bare Au(111), ordered monolayer of the thiol C8H18S (R-SH → RS* + ½ H2, R = octyl), 5.49 molecules per nm², 2 per cell
functional: optB88-vdW on rev-vdW-DF2 geometries
remark: not checked against measurements; without the metal adatoms that real thiolates bind; without the herringbone reconstruction
energy change per molecule on reaction of the gas with the uncoated surface (negative if energy is released): -1.25 eV

(101) surface of α-cristobalite SiO2 with a single-silanol density of 4.9 nm⁻², ordered monolayer of the aminosilane C10H12F5NSi (O-H* + R-SiMe2(NMe2) → O-SiMe2R* + HNMe2, R = pentafluorophenyl), 2.45 × 10¹⁴ molecules/cm², 2 per cell
functional: r²SCAN+rVV10 on rev-vdW-DF2 geometries
remark: not checked against measurements
energy change per molecule on reaction of the gas with the uncoated surface (negative if energy is released): -1.12 eV

pristine m-HfO2(-111), ordered monolayer of the amine C6H7N (R-NH2 → RNH2*, R = phenyl), 2.29 × 10¹⁴ molecules/cm², 1 per cell
functional: BEEF-vdW on rev-vdW-DF2 geometries
remark: not checked against measurements
energy change per molecule on reaction of the gas with the uncoated surface (negative if energy is released): -1.22 eV

bare W(110), ordered monolayer of the thiol C8H18S (R-SH → RS* + ½ H2, R = octyl), 4.04 molecules per nm², 2 per cell
functional: optB88-vdW on rev-vdW-DF2 geometries
remark: not checked against measurements
energy change per molecule on reaction of the gas with the uncoated surface (negative if energy is released): -3.15 eV

bare Co(0001), ordered monolayer of the phosphonic acid C2H7O3P (R-PO(OH)2 → RPO3H* + ½ H2, R = ethyl), 3.17 molecules per nm², 1 per cell
functional: optB88-vdW on rev-vdW-DF2 geometries
remark: not checked against measurements
energy change per molecule on reaction of the gas with the uncoated surface (negative if energy is released): -1.92 eV

pristine GaN(10-10), ordered monolayer of the thiol C12H26S (R-SH → RS* + H*, R = dodecyl, H* on a surface anion), 3.04 × 10¹⁴ molecules/cm², 1 per cell
functional: BEEF-vdW on rev-vdW-DF2 geometries
remark: not checked against measurements
energy change per molecule on reaction of the gas with the uncoated surface (negative if energy is released): -3.20 eV

unmodified molybdenum (110), ordered monolayer of the phosphonic acid C2H7O3P (R-PO(OH)2 → RPO3H* + ½ H2, R = ethyl), 3.58 × 10¹⁴ molecules/cm², 1 per cell
functional: BEEF-vdW on rev-vdW-DF2 geometries
remark: not checked against measurements
energy change per molecule on reaction of the gas with the uncoated surface (negative if energy is released): -2.28 eV
work function of the unfunctionalized surface: 4.79 eV

bare Cu(100), ordered monolayer of the amine C18H39N (R-NH2 → RNH2*, R = octadecyl), 5.26 molecules per nm², 2 per cell
functional: optB88-vdW on rev-vdW-DF2 geometries
remark: not checked against measurements; not every molecule is bonded to the surface
energy change per molecule on reaction of the gas with the uncoated surface (negative if energy is released): -2.77 eV

bare rutile TiO2(110), ordered monolayer of the thiol C8H18S (R-SH → RS* + H*, R = octyl, H* on a surface anion), 3.49 molecules per nm², 2 per cell
functional: optB88-vdW on rev-vdW-DF2 geometries
remark: not checked against measurements; sensitive to the slab's thickness; protons moved, so the layer isn't quite the equation's product
energy change per molecule on reaction of the gas with the uncoated surface (negative if energy is released): -1.77 eV

unmodified ruthenium (0001), ordered monolayer of the phosphonic acid C12H27O3P (R-PO(OH)2 → RPO3* + H2, R = dodecyl), 4.54 × 10¹⁴ molecules/cm², 2 per cell
functional: r²SCAN+rVV10 on rev-vdW-DF2 geometries
remark: not checked against measurements
energy change per molecule on reaction of the gas with the uncoated surface (negative if energy is released): -3.12 eV
work function of the unfunctionalized surface: 5.16 eV

hydroxylated α-Al2O3(0001), with 15.3 bridging OH per nm², ordered monolayer of the aminosilane C16H21NSi (O-H* + R-SiMe2(NMe2) → O-SiMe2R* + HNMe2, R = biphenyl-4-yl), 2.04 molecules per nm², 2 per cell
functional: optB88-vdW on rev-vdW-DF2 geometries
remark: not checked against measurements
energy change per molecule on reaction of the gas with the uncoated surface (negative if energy is released): -1.25 eV

pristine m-WO3(001), ordered monolayer of the carboxylic acid C11H5F17O2 (R-COOH → RCOO* + H*, R = 1H,1H,2H,2H-perfluorodecyl, H* on a surface anion), 1.84 × 10¹⁴ molecules/cm², 1 per cell
functional: r²SCAN+rVV10 on rev-vdW-DF2 geometries
remark: not checked against measurements; protons moved, so the layer isn't quite the equation's product
energy change per molecule on reaction of the gas with the uncoated surface (negative if energy is released): -2.22 eV

pristine TiN(100), ordered monolayer of the phosphonic acid C12H11O3P (R-PO(OH)2 → RPO3H* + ½ H2, R = biphenyl-4-yl), 3.74 × 10¹⁴ molecules/cm², 1 per cell
functional: optB88-vdW on rev-vdW-DF2 geometries
remark: not checked against measurements
energy change per molecule on reaction of the gas with the uncoated surface (negative if energy is released): -4.19 eV

pristine Cu2O(111), ordered monolayer of the amine C8H19N (R-NH2 → RNH2*, R = octyl), 3.23 × 10¹⁴ molecules/cm², 1 per cell
functional: rev-vdW-DF2
remark: not checked against measurements; a non-stoichiometric surface may be more stable; includes a rearrangement of the surface
energy change per molecule on reaction of the gas with the uncoated surface (negative if energy is released): -2.23 eV
areal reaction energy ΔE/A (uncoated surface and gas as reference, ΔE < 0 favorable): -7.2 eV/nm²

bare Ag(111), ordered monolayer of the thiol C6H5F9S (R-SH → RS* + ½ H2, R = 1H,1H,2H,2H-perfluorohexyl), 2.78 molecules per nm², 1 per cell
functional: r²SCAN+rVV10 on rev-vdW-DF2 geometries
remark: not checked against measurements; without the metal adatoms that real thiolates bind
energy change per molecule on reaction of the gas with the uncoated surface (negative if energy is released): -1.40 eV

bare monoclinic ZrO2(-111), ordered monolayer of the phosphonic acid C8H19O3P (R-PO(OH)2 → RPO3H* + H*, R = octyl, H* on a surface anion), 2.25 molecules per nm², 1 per cell
functional: rev-vdW-DF2
remark: not checked against measurements; protons moved, so the layer isn't quite the equation's product
energy change per molecule on reaction of the gas with the uncoated surface (negative if energy is released): -3.83 eV
areal reaction energy ΔE/A (uncoated surface and gas as reference, ΔE < 0 favorable): -8.6 eV/nm²